DFT results

alpha-Al2O3 (R-3c), Ru on Al's site, charge +2, spin 3/2, about C3 symmetry, nucleus: O with 3 Al at 1.91 to 2.08 Å and 1 Ru at 1.96 Å, 1.96 Å from the atom with the most spin, mean of 3 alike
functional: HSE06
l = 1 component of the spin population in the atom's PAW sphere: 0.045 electrons